Simulation summary

Compound & Space group & Case & Method & Remark & Result \\
\hline
amorphous SiO2 with 4.1 Si-CH3 per nm² & - & O atom (bonded to O and Si of the surface) of adsorbed atomic O, coverage 0.69 per nm² & r2SCAN on r2SCAN+rVV10 geometries & one small patch, and a learned potential made the glass; at best metastable, as a reacted form is lower; a bond of the surface opens & atoms-in-molecules (AIM) charge on O in the ground state -0.84 e \\
hydroxylated anatase TiO$_2$(001) surface (4.7 terminal OH/nm²) & - & O atom (in C6H15O3Ti; bonded to C and Ti, and to Ti of the surface) of the adsorbed product of the step O-Ti(OiPr)3* + H2O → O-Ti(OH)(OiPr)2* + iPrOH (earlier: Ti(OiPr)4 binds at O-H and loses OiPr as iPrOH), surface coverage 0.78 nm⁻² & r2SCAN on r2SCAN+rVV10 geometries & the real surface's full reconstruction is left out; the product may have lower forms & atoms-in-molecules (AIM) charge on O in the ground state -1.17 e; Bader charge on O in the core-hole state, including the charge of the hole -0.73 e; change in adsorbate Bader electron population from the ground state to the core-hole state (overestimates electron transfer) 0.30 \\
α-SnO & P4/nmm & vacancy of Sn next to interstitial H, charge -1, atom: O with 3 Sn at 2.10 to 2.13 Å, 2.5 Å from the defect & r2SCAN meta-GGA & - & QTAIM atomic charge of O in the ground state -1.29 e; change in O Bader charge relative to the perfect crystal 0.03 e \\
monoclinic HfO2 & P21/c & interstitial H next to interstitial N, charge 0 & r2SCAN meta-GGA & - & atoms-in-molecules (AIM) charge of one oxygen atom 2.6 Å from the defect's center -1.35 e; atoms-in-molecules (AIM) charge of one hafnium atom 2.7 Å from the defect's center 2.64 e; mean Bader charge on 2 O atoms at 2.8 Å from the defect centre -1.33 e; mean Bader charge on 2 Hf atoms at 2.9 Å from the defect centre 2.65 e; atoms-in-molecules (AIM) charge of one oxygen atom 2.9 Å from the defect's center -1.29 e; atoms-in-molecules (AIM) charge of one hafnium atom 3.0 Å from the defect's center 2.63 e \\
α-Al2O3 & R-3c & interstitial Rh, charge -1 & r2SCAN meta-GGA & - & mean Bader charge on 4 O atoms at 2.8 Å from the defect centre -1.67 e; atoms-in-molecules (AIM) charge of one oxygen atom 2.9 Å from the defect's center -1.62 e; mean Bader charge on 4 O atoms at 3.0 Å from the defect centre -1.66 e; atoms-in-molecules (AIM) charge of one aluminum atom 3.0 Å from the defect's center 2.51 e; atoms-in-molecules (AIM) charge of one oxygen atom 5.1 Å from the defect's center -1.66 e \\
bare, unpassivated amorphous InGaZnO$_4$ & - & surface O atom (bonded to Ga, Zn and In; 2.6 Å below the adsorbate-free surface's top heavy atom) beside intact adsorbed RuCp2, surface coverage 0.86 nm⁻² & r2SCAN on r2SCAN+rVV10 geometries & one small patch, and a learned potential made the glass; a bond of the surface opens & atoms-in-molecules (AIM) charge on O in the ground state -1.26 e; Bader charge on O in the core-hole state, including the charge of the hole -0.78 e \\
bixbyite In2O3 & Ia-3 & Ga on In's site next to interstitial F, charge -1, on the In site with 6 O at 2.18 Å, atom: O with 1 Ga at 1.92 Å, 3 In at 2.18 to 2.37 Å and 1 F at 2.47 Å, 1.9 Å from the defect & r2SCAN meta-GGA & - & QTAIM atomic charge of O in the ground state -1.29 e; change in O Bader charge relative to the perfect crystal 0.00 e \\
clean NiSi(010) slab (Miller indices referred to the Pnma cell with b shortest) & - & O atom (in OH; bonded to H, and to Si of the surface) of reacted acetic acid (split into C2H3O (on Ni and Si) and OH (on Si)), surface coverage 0.89 nm⁻² & r2SCAN on r2SCAN+rVV10 geometries & the thin slab distorts; the surface is metastable, as it has a lower form; other products may be lower & atoms-in-molecules (AIM) charge on O in the ground state -1.47 e; Bader charge on O in the core-hole state, including the charge of the hole -0.97 e; change in adsorbate Bader electron population from the ground state to the core-hole state (overestimates electron transfer) 0.37 \\
additional O atom in a-Ta$_{50}$Si$_{20}$N$_{30}$ & - & most stable position in a single cell, tantalum neighbors at 1.98, 2.08, 2.18 and 2.33 Å & r2SCAN meta-GGA & a learned potential made the glass & Bader effective charge of O -1.30 e; approximate volume change per added O atom 2.1 Å^3; max. host atom displacement (Ta moves most) 1.21 angstrom \\
bare Ir(111) slab & - & O atom (in C4MoO4; bonded to C; O-C 1.14 Å; one of 2 alike) of reacted Mo(CO)6 (split into C4MoO4 (on Ir) and 2 × CO (on Ir)), surface coverage 0.98 nm⁻² & r2SCAN on r2SCAN+rVV10 geometries & other products may be lower & atoms-in-molecules (AIM) charge on O in the ground state -1.13 e; Bader charge on O in the core-hole state, including the charge of the hole -0.72 e; change in adsorbate Bader electron population from the ground state to the core-hole state (overestimates electron transfer) 0.87; range of initial-state O 1s core-level shifts among like atoms (max − min) 0.23 eV \\
rutile SnO$_2$ & No. 136 & Os atom occupying a Sn lattice site (OsSn), charge +2, atom: O with 1 Os at 1.87 Å and 2 Sn at 2.25 Å, 1.9 Å from the defect & r2SCAN meta-GGA & - & QTAIM atomic charge of O in the ground state -1.05 e; change in O Bader charge relative to the perfect crystal 0.24 e \\
monoclinic ZrO$_2$ & - & Ge atom occupying a Zr lattice site adjacent to a N atom occupying an O lattice site (GeZr–NO), q = -1, 4-fold coordinated O site, host O–Zr bond lengths 2.15–2.27 Å & r2SCAN meta-GGA & - & atoms-in-molecules (AIM) charge of one oxygen atom 2.9 Å from the defect's center -1.33 e; atoms-in-molecules (AIM) charge of one zirconium atom 3.1 Å from the defect's center 2.64 e; atoms-in-molecules (AIM) charge of one oxygen atom 3.1 Å from the defect's center -1.30 e; atoms-in-molecules (AIM) charge of one oxygen atom 3.3 Å from the defect's center -1.31 e; Bader charge of one O atom 3.5 Å from the defect center (lower value of the 2 types at that distance) -1.37 e; O QTAIM charge (single atom, 3.5 Å from the defect centre, higher-valued of 2 site types there) -1.31 e \\
clean NiAl(110) & - & O atom (bonded to H and C, and to Al of the surface; donating an H bond to O) of intact adsorbed hexafluoroacetylacetone (enol), surface coverage 1.08 nm⁻² & r2SCAN on r2SCAN+rVV10 geometries & - & atoms-in-molecules (AIM) charge on O in the ground state -1.31 e; Bader charge on O in the core-hole state, including the charge of the hole -0.86 e; change in adsorbate Bader electron population from the ground state to the core-hole state (overestimates electron transfer) 0.58 \\
ordered Hf$_{0.5}$Zr$_{0.5}$O$_2$ & No. 7 & O self-interstitial adjacent to the O self-interstitial (O$_{i}$–O$_{i}$), polar orthorhombic phase, alternating Hf and Zr (001) layers, charge state +2, one O site coordinated by 2 Hf (2.04–2.13 Å) and 1 Zr (2.17 Å), the other by 2 Zr (2.04–2.16 Å) and 1 Hf (2.13 Å) & r2SCAN meta-GGA & - & atoms-in-molecules (AIM) charge of one oxygen atom 1.3 Å from the defect's center -0.66 e; atoms-in-molecules (AIM) charge of one oxygen atom 1.5 Å from the defect's center -0.67 e; atoms-in-molecules (AIM) charge of one oxygen atom 1.8 Å from the defect's center -0.72 e; atoms-in-molecules (AIM) charge of one hafnium atom 2.3 Å from the defect's center 2.62 e; atoms-in-molecules (AIM) charge of one zirconium atom 2.3 Å from the defect's center 2.66 e; atoms-in-molecules (AIM) charge of one hafnium atom 2.4 Å from the defect's center 2.63 e \\
hydroxylated tetragonal SrTiO3(001), SrO-ended, with 3.3 OH that bridge two Sr and 3.3 lattice OH per nm² & - & surface O atom (bonded to H, Ti and 2 Sr; donating an H bond to O; 1.5 Å below the surface's top heavy atom; one of 4 alike) & r2SCAN on r2SCAN+rVV10 geometries & the real surface's full reconstruction is left out; the surface is metastable, as it has a lower form & atoms-in-molecules (AIM) charge on O in the ground state -1.42 e; Bader charge on O in the core-hole state, including the charge of the hole -0.88 e \\
W(110)/m-HfO$_2$(010)/W(110) stack with 5.6 extra O atoms per nm² & - & O atom (bonded to 1 Al at 2.00 Å, 2 W at 2.12 to 2.33 Å and 1 Hf at 2.28 Å; bonded to the added Al; 1.8 Å into the monoclinic HfO2(010) from the electrode's outer plane) at Al on Hf's site (3.0 Å into the monoclinic HfO2(010) from the electrode's outer plane) in a stack & r2SCAN meta-GGA & one small model of the interface & oxygen net charge from Bader partitioning of the ground-state density -1.38 e; number of screening electrons drawn onto the core-hole atom in states within roughly 1 eV of the Fermi energy -0.02 \\
additional O atom in a-Ta$_{36}$Si$_{14}$N$_{50}$ & - & in one cell, at the highest saddle of the easiest endless path, with nearby atoms Si 1.80, Si 1.86, Ta 2.11, Ta 2.17 Å away & r2SCAN meta-GGA & a learned potential made the glass & Bader effective charge of O -1.63 e; approximate volume change per added O atom 4.7 Å^3; max. host atom displacement (Ta moves most) 0.54 angstrom \\
adsorbate-free Si(100) with buckled Si-Si dimers in a p(2×2) arrangement & - & O atom (bonded to S, and to Si of the surface; one of 2 alike) of intact adsorbed SO2, surface coverage 0.85 nm⁻² & r2SCAN on r2SCAN+rVV10 geometries & - & atoms-in-molecules (AIM) charge on O in the ground state -1.34 e; Bader charge on O in the core-hole state, including the charge of the hole -0.81 e; change in adsorbate Bader electron population from the ground state to the core-hole state (overestimates electron transfer) 0.31; range of initial-state O 1s core-level shifts among like atoms (max − min) 0.08 eV \\
C-type Y$_2$O$_3$ & - & O-site vacancy (VO), defect charge of 0 & r2SCAN meta-GGA & leaves out electrons in basins with no nucleus & mean Bader charge on 2 O atoms at 3.7 Å from the defect centre -1.47 e; atoms-in-molecules (AIM) charge of one oxygen atom 3.9 Å from the defect's center -1.47 e; mean Bader charge on 2 O atoms at 4.6 Å from the defect centre -1.46 e \\
β-Si$_3$N$_4$(0001) slab terminated by 6.0 OH and 6.0 NH per square nanometer of surface & - & surface O atom (bonded to Si, and to Hf of the adsorbate; level with the adsorbate-free surface's top heavy atom) beside the adsorbed product of the step O-H* + HfCl4 → O-HfCl3* + HCl, surface coverage 0.67 nm⁻² & r2SCAN on r2SCAN+rVV10 geometries & the surface is metastable, as it has a lower form; the product may have lower forms & atoms-in-molecules (AIM) charge on O in the ground state -1.41 e; Bader charge on O in the core-hole state, including the charge of the hole -0.83 e \\
clean AlN(10$\bar{1}$0) & - & O atom (in O2; bonded to O, and to Al of the surface; one of 2 alike) of reacted H2O2 (split into O2 (on Al) and 2 × H (on N)), surface coverage 1.08 nm⁻² & r2SCAN on r2SCAN+rVV10 geometries & other products may be lower; less sure, as electrons probably drifted into a level that the hole pulls down & Bader charge on O in the core-hole state, including the charge of the hole -0.42 e; change in adsorbate Bader electron population from the ground state to the core-hole state (overestimates electron transfer) 0.29 \\
cuprite Cu$_2$O & - & O-site vacancy adjacent to an interstitial H atom (V$_{O}$–H$_{i}$), defect charge of -1 & r2SCAN meta-GGA & - & atoms-in-molecules (AIM) charge of one oxygen atom 3.5 Å from the defect's center -1.10 e \\
(2×2)-O_hcp/Ru(0001) at θ_O = 0.25 & - & surface O atom (bonded to 3 Ru, and to Mo of the adsorbate; level with the adsorbate-free surface's top heavy atom) beside intact adsorbed MoCl5, surface coverage 0.99 nm⁻² & r2SCAN on r2SCAN+rVV10 geometries & at best metastable, as a reacted form is lower & atoms-in-molecules (AIM) charge on O in the ground state -0.97 e; Bader charge on O in the core-hole state, including the charge of the hole -0.70 e \\
GaAs(110) with 1 ML of OH on Ga and 1 ML of H on As (1 ML = one per top-layer atom of that element) & - & surface O atom (bonded to Ga, and to Hf of the adsorbate; level with the adsorbate-free surface's top heavy atom) beside the adsorbed product of the step O-H* + Hf(NMe2)4 → O-Hf(NMe2)3* + HNMe2, surface coverage 0.74 nm⁻² & r2SCAN on r2SCAN+rVV10 geometries & the surface is metastable, as it has a lower form; the product may have lower forms & atoms-in-molecules (AIM) charge on O in the ground state -1.25 e; Bader charge on O in the core-hole state, including the charge of the hole -0.76 e \\